First-principles data

an interstitial O2 molecule in amorphous InGaZnO4, at a site beside a void where it rests at charge 0 as a triplet O2 molecule, with O bonded to In at 2.63 Å, and O bonded to no metal by HSE06 (remark: a learned potential made the glass; not checked against measurements, and a related check on crystals missed; one site in one model) -> U_eff -0.29 eV